Calculated properties

ordered Si0.5Sn0.5 in No. 216 by PBE -> lattice constant a 6.067 angstrom, ρ_calc 4.367 g/cm³, ⟨dNN⟩ 2.627 angstrom, shortest distance between non-H atoms 2.627 angstrom